DFT results

| Crystal | Symmetry | Case | Theory | Remark | Result |
|---|---|---|---|---|---|
| bare Ru(0001) | - | reaction HfCpCl3 → Hf(C5H5)Cl2* + Cl* (HfCpCl3 = trichloro(cyclopentadienyl)hafnium) at a full inhibitor layer of aniline (bound by aniline → C6H6N* + ½ H2; 1.9 per nm²), 1.57 nm² cell | r2SCAN+rVV10 | an unconfirmed saddle; the inhibitors move aside, over an unknown barrier | reacting Hf-Cl distance at the transition state 3.58 Å; reacting Hf-Ru distance at the transition state 2.58 Å; reacting Cl-Ru distance at the transition state 2.41 Å |
| glassy SiO2 | - | reaction Si-O + H2 → Si-H + H-O of one molecule with one Si-O bond, attack on the Si of an SiO4 unit at one 1.65 Å bond chosen for a low saddle point, leaving O shared by 2 Si with a bridging angle of 157° | r2SCAN+rVV10 | this method missed its lab check on reaction energies; a learned potential made the glass | free energy of reaction (each gas at 1 bar, 25 °C) 0.83 eV; free energy of reaction (each gas at 1 bar, 400 °C) 1.32 eV; free energy of reaction (each gas at 1 bar, 900 °C) 1.96 eV |
| (11-23)[1-100] symmetric tilt grain boundary in AlB2-type TiB2 | - | - | r2SCAN meta-GGA | not checked against measurements | grain boundary energy 3.234 J/m²; excess volume per area 0.28 Å |
| amorphous phase of In-Ga-Zn-O with 5:1:3 cation stoichiometry | - | O atom (bonded to 2 In and 2 Zn; 3.78 Å from the defect) at an O vacancy (charge 0; the missing O was bonded to 1 Ga and 2 Zn; nearest metals Ga at 1.6 Å, Zn at 1.7 Å, Zn at 1.7 Å, Zn at 3.0 Å and Zn at 3.2 Å) | r2SCAN meta-GGA | such values missed their lab check; a learned potential made the glass | quadrupole coupling C_Q of ¹⁷O 0.89 MHz; field-gradient asymmetry η 0.28 |
| hydroxylated (-111) surface of monoclinic HfO2 with 2.3 terminal OH/nm² and 2.3 bridging OH/nm² | - | gain peak (mostly the antisymmetric deformation of CH3 bonded to O) in the infrared difference spectrum (after less before, reacting groups only, field normal to the surface, 20 cm-1 line width) of the step O-H* + Hf(OMe)4 → O-Hf(OMe)3* + MeOH, cell covering 1.3 square nanometres | r2SCAN+rVV10 | not checked against measurements; the product may have lower forms | infrared intensity gained (per cell, as that of one line of the same height) 2.6 km/mol |
| amorphous In-Ga-Zn oxide (In:Ga:Zn = 1:1:2) | - | 18 Ga atoms, defect-free, quenched sample 4 | r2SCAN meta-GGA | not checked against measurements; a learned potential made the glass | standard deviation over atoms of the initial-state Ga 1s shift 0.31 eV; lowest initial-state Ga 1s binding-energy shift (relative to their mean) -0.47 eV; highest initial-state Ga 1s binding-energy shift (relative to their mean) 0.58 eV |
| wurtzite AlN | P63mc | C on N's site, charge +2, spin 1/2, about Cs symmetry, nucleus: N with 4 Al at 1.84 to 1.91 Å, 3.16 Å from the atom with the most spin, mean of 2 alike | HSE06 hybrid DFT | this charge is never the stable one; the ground state is unsure | isotropic ¹⁴N hyperfine coupling a 5.79 MHz; axial ¹⁴N hyperfine coupling b (A∥ = a + 2b) 2.33 MHz; net spin on the atom (in its Voronoi cell) 0.042 electrons; net s spin on the atom (in its PAW sphere) 0.003 electrons; net p spin on the atom (in its PAW sphere) 0.030 electrons |
| F⁻-assisted aqueous reaction SiF3-N(SiH3)2 + H2O (Si–N cleavage, silicon nitride cluster model) | - | 3 additional explicit waters, etchant concentration 1 mol/L, associative mechanism, alternative to the lowest-energy path located | PBE0-D3(BJ)/SMD//B3LYP-D4 | this method missed its lab check; ωB97M-V's Si-N barriers are far below those from measured etch rates | Gibbs energy barrier at 25 °C (largest rise from the reactants or any minimum reached first) 66.3 kJ/mol |
| bare W(110) slab | - | C atom (bonded to 2 H, O and C) of intact adsorbed BuOH, areal coverage of 0.88 per square nanometer | r2SCAN on r2SCAN+rVV10 geometries | - | Bader charge of C (ground state) 0.43 e; Bader charge of C (with the core hole, counting its charge) -0.64 e; adsorbate's gain of Bader electrons with the core hole (which overstates the charge transfer) 0.46 |
| Si30B8O72 glass (a borosilicate with cation ratio B:Si = 4:15) | - | reaction Si-O + HF → Si-F + H-O of one molecule with one Si-O bond, typical-bond average, N = 3 | PBE0-D3(BJ) on r2SCAN+rVV10 geometries | barely checked against measurements; the glass is a bond-switching model; probably about 0.2 eV too low, to judge by coupled cluster on molecules | transition-state energy (relative to the free gas and the empty glass) 1.11 eV; activation barrier (from the molecule's lowest state beside the bond) 1.45 eV |
| ZrN | Fm-3m | vacancy-mediated migration of copper, substituting for Zr, as a complex with a vacant Zr site | r2SCAN meta-GGA | not checked against measurements; activation energies built on it missed their lab check | migration barrier (in all three dimensions) 3.09 eV; top of the highest hop in which the guest moves (above the lowest guest-vacancy pair) 3.09 eV |
| the gas-phase dissociation BeMe → Be + CH3 | - | - | CCSD(T)//ωB97X-D3(BJ) | not checked against measurements | bond dissociation energy at 0 K 2.07 eV |
| Mo(110) (clean surface) | - | aniline adsorbed, A = 1.12 nm², P = 10 Pa | transition-state theory on r2SCAN+rVV10 | - | log10 of the equilibrium fractional coverage by the intact molecule, ignoring reactions (250 °C) 0.0 |
| gas-phase protolysis Ru(CH3)Cp(CO)2 + HCl → RuCpCl(CO)2 + CH4 | - | - | transition-state theory with Eckart tunneling on PBE0-D3(BJ)//ωB97X-D3(BJ) | the same calculation in ωB97M-V missed its lab check on rates; one step's saddle wasn't found in DFT | log10 of the rate constant in cm³ molecule⁻¹ s⁻¹ (100 °C, high-pressure limit) -24.2; log10 of the rate constant in cm³ molecule⁻¹ s⁻¹ (200 °C, high-pressure limit) -21.9; log10 of the rate constant in cm³ molecule⁻¹ s⁻¹ (300 °C, high-pressure limit) -20.3; log10 of the rate constant in cm³ molecule⁻¹ s⁻¹ (400 °C, high-pressure limit) -19.2 |
| reaction SiHCH2CHCH2* → CH2CHCH2* + SiH* on Ni-terminated δ-Ni2Si(100) (axes b < a < c) | - | - | rev-vdW-DF2 | - | C-Si distance in the transition state (breaking bond) 2.12 Å; magnitude of the transition state's imaginary frequency (rigid slab) 73 cm-1; net Bader charge on the adsorbate in the transition state 0.19 e; zero-point correction to the forward barrier -0.02 eV |
| reaction Ni(iPr-amd)2* → Ni(iPr-amd)* + iPr-amd* on Ni/Si-terminated NiSi(111) precovered with 2.6 H per nm² | - | 1.54 nm² cell, iPr-amd: N,N'-diisopropylacetamidinate | optB88-vdW//rev-vdW-DF2 | the same calculation in rev-vdW-DF2 missed its lab check on clean surfaces' barriers; the layer rearranges into a higher form than its reference, and a lower one may exist | energy of the transition state relative to the gas-phase reactant -3.69 eV; energy of the transition state less that on the clean surface, both relative to the gas -0.80 eV |
| the gas-phase ligand exchange HfI4 + SiH3N(CH3)2 → Hf(N(CH3)2)I3 + SiH3I | - | - | ωB97X-D3(BJ) | - | reaction entropy at 298 K and 1 bar 9.1 J/(mol K); zero-point contribution to the reaction enthalpy -1.8 kJ/mol |
| amorphous phase of In-Ga-Zn-O with 1:3:2 cation stoichiometry | - | In atom (bonded to 5 O; to 6 O without the defect; 2.76 Å from the defect) at interstitial H (charge -1; as H on metal; nearest metals Zn at 1.9 Å, In at 1.9 Å, Ga at 2.6 Å, In at 2.8 Å and Zn at 2.8 Å) | r2SCAN meta-GGA | such values missed their lab check, which had only other elements; a learned potential made the glass; usually not the lowest form at this charge; includes a lasting rearrangement of the glass | quadrupole coupling C_Q of ¹¹⁵In 182 MHz; field-gradient asymmetry η 0.16 |
| Si0.5Ge0.5(100)-(2×1), with one H on each dimer atom | - | etch step (*GeH)(*Si)2SiF + HF(g) + H2O(g) → (*Si)2SiF2 + *GeH2 + H2O(g) (HF breaking the Si-Ge dimer bond, with H2O as the proton's relay), at the Si that starts bonded to F at 1.62, Si at 2.35, Si at 2.36 and Ge at 2.46 Å, whose 2.46 Å bond breaks, 1.22 nm² cell | r2SCAN+rVV10 | one random arrangement of the alloy | zero-point correction to the activation barrier (from the adsorbed state) -0.04 eV; zero-point correction to the transition-state energy (relative to the separated reactants) 0.12 eV; zero-point correction to the co-adsorption energy of both molecules before reaction 0.16 eV; zero-point correction to the reaction energy (from the separated reactants to the separated products) 0.03 eV |
| trivalent silicon defect bonded to three oxygen atoms near the boundary between nitrided SiO2 and (110) silicon | - | depth 6.1 Å from interface 1 into amorphous SiO2, EF at VBM(Si), relative to gas-phase H2 molecules | r2SCAN meta-GGA | one site in one model; not checked against measurements | formation energy from the H-passivated site (charge +1) 1.80 eV; formation energy from the H-passivated site (charge 0) 1.88 eV |
| tetragonal (P42/nmc) Hf0.5Zr0.5O2 with Al on 3.12% of the cation sites, Ga on 3.12% of the cation sites and compensating vacancies on 1.56% of the O sites | - | stress-free, one quasi-random Hf15Zr15AlGaO63 cell | r2SCAN+rVV10 | - | effective coordination number of Al 4.0; mean bond length of Al 1.818 Å; effective coordination number of Hf 6.3; mean bond length of Hf 2.118 Å; effective coordination number of Zr 6.6; mean bond length of Zr 2.146 Å |
| an isolated pair of neutral Zr atoms | - | lowest electronic state found, spin-unrestricted | scalar-relativistic r2SCAN | - | expectation value of S² (0.8 Å apart) 0.00; expectation value of S² (0.9 Å apart) 0.00; expectation value of S² (1 Å apart) 2.01; expectation value of S² (1.1 Å apart) 2.00; expectation value of S² (1.2 Å apart) 2.00; expectation value of S² (1.3 Å apart) 1.01 |
| Pt | Fm-3m | Zn on Pt's site at the top of the slip by 1/6[11-2] on (111) | PBEsol on r2SCAN geometries | not checked against measurements | segregation energy (on the site nearest the fault plane, negative if bound) 0.009 eV; segregation energy (on the lowest site near the fault, negative if bound) -0.040 eV |
| non-crystalline InGaZnO4 | - | O atom (bonded to 1 In and 2 Ga at 1.84 to 2.16 Å), no defects, quench #6 | LAK on r2SCAN geometries | such values missed their lab check; a learned potential made the glass | quadrupole coupling C_Q of ¹⁷O 3.62 MHz |
| fluorinated α-Al2O3(0001), with 15.3 F per nm² | - | reaction Al* + F* + Zn(C2H5)2(g) → Al(C2H5)* + ZnF(C2H5)(g) at a top Al atom (originally bonded to 3 O and 3 F), 1.37 nm² cell | rev-vdW-DF2//r2SCAN+rVV10 | not checked against measurements | reaction energy of the ligand's uptake 1.84 eV |
| midpoint of the 1/6[11-2](111) slip path in a random fcc Ag0.917Mg0.083 alloy | - | neglecting segregation | RPBE on r2SCAN geometries | not checked against measurements | generalized stacking fault energy 80.5 mJ/m² |
| CH3CH2CH3 on Si-terminated NiSi2(111) | - | - | detailed balance with unit sticking on optB88-vdW//rev-vdW-DF2 | the same calculation in rev-vdW-DF2 missed its lab check on binding energies | log10 of the desorption rate constant in s⁻¹ (200 °C) 11.8; log10 of the desorption rate constant in s⁻¹ (300 °C) 12.3; log10 of the desorption rate constant in s⁻¹ (400 °C) 12.6 |
| Zn-Zr co-doped wurtzite GaN with 16.7% Zn and 16.7% Zr on the cation sites | - | (0001) film, in-plane biaxial strain +2%, a single quasi-random Ga32Zn8Zr8N48 configuration | GGA-PBEsol | not checked against measurements | lattice constant a 3.333 Å; lattice constant c 5.124 Å |
| gaseous Ta(tBu)F4 | - | name: (tert-butyl)tetrafluorotantalum | r2SCAN-D4//ωB97X-D3(BJ) | not checked against measurements | vertical ionization energy 9.83 eV; adiabatic ionization energy 8.43 eV; vertical electron affinity 0.35 eV; adiabatic electron affinity 0.88 eV; anion vertical detachment energy 1.77 eV |
| S adsorbed on clean RuAl(110), coverage 12.0 nm⁻² | - | simulation cell with a 1.00 nm² cross-section parallel to the surface | r2SCAN+rVV10 | a rebuilt layer, which a real surface needn't reach; from a provisional projection; r2SCAN+rVV10's magnetism here may be an artefact | mean ICOHP of the intact back bonds to Ru before the modification (surface Al bonded to 1 S of the added atoms) -1.89 eV; mean ICOHP of the intact back bonds to Ru after the modification (surface Al bonded to 1 S of the added atoms) -1.68 eV |
| reaction Ru(CO)4(PH3)(g) + e⁻ → Ru(CO)4(g) + PH3⁺(g) + 2e⁻ | - | - | B2GP-PLYP-D3(BJ)//ωB97X-D3(BJ) | not checked against measurements | thermochemical threshold energy at 0 K 11.08 eV |
| Hf6NiSb2 | P-62m | structure optimized with r2SCAN | HSE06 hybrid DFT | - | mean Fermi velocity 5.12 ×10⁵ m/s |